Simulation summary

crystal, symmetry, theory, remark, ΔHf [eV/atom]
iron cobalt germanide (Fe2CoGe), F-43m, r²SCAN, doubtful: it includes the strain energy of another functional's geometry, -0.09
CoNiAu2Sn8 intermetallic, I4/mmm, r2SCAN+rVV10, -, -0.05
CaMgCu intermetallic, P2_1/c, r²SCAN, -, -0.11
barium platinum boride (BaPt4B4), I4/m, rev-vdW-DF2, doubtful: it includes the strain energy of another functional's geometry, -0.38